First-principles data

Task: estimate the DFT-r2SCAN result for a (110) film of CoNiAl2 (about 10 Å thick, with indium in place of the outermost aluminum).
Answer: density of states within about 0.2 eV of the Fermi level 0.481 states/eV per atom

Task: estimate the DFT-PBEsol result for Os in P63/mmc.
Answer: density of states within about 0.2 eV of the Fermi level 0.584 states/eV per atom and mean Fermi velocity 8.024 10⁵ m/s

Task: estimate the DFT-r2SCAN result for dhcp Co (0001) in P63/mmc, hexagonal (film thickness 6.0 Å).
Answer: density of states within about 0.2 eV of the Fermi level 0.908 states/eV per atom, spin polarisation near the Fermi level -72.41 % and largest spin moment on one atom 1.870 μB

Task: estimate the DFT-PBE result for L11 NiCu in R-3m, rhombohedral.
Answer: density of states within about 0.2 eV of the Fermi level 0.855 states/eV per atom and mean Fermi velocity 3.495 10⁵ m/s

Task: estimate the DFT-PBE result for B2 CoFe (110) (film thickness 8.0 Å).
Answer: density of states within about 0.2 eV of the Fermi level 0.680 states/eV per atom, spin polarisation near the Fermi level -53.83 % and largest spin moment on one atom 2.899 μB

Task: estimate the DFT-r2SCAN result for Mn2B in I4/mcm (remark: doubtful).
Answer: density of states within about 0.2 eV of the Fermi level 0.834 states/eV per atom

Task: estimate the rev-vdW-DF2 result for Cr2SeTe in P4mm, tetragonal.
Answer: density of states within about 0.2 eV of the Fermi level 0.772 states/eV per atom, mean Fermi velocity 2.224 10⁵ m/s, spin polarisation near the Fermi level 47.10 % and largest spin moment on one atom 0.346 μB

Q: What does DFT-PBE give for a (0001) film of Y (about 11 Å thick, with lanthanum in place of the outermost yttrium)?
A: The density of states within about 0.2 eV of the Fermi level is 1.746 states/eV per atom.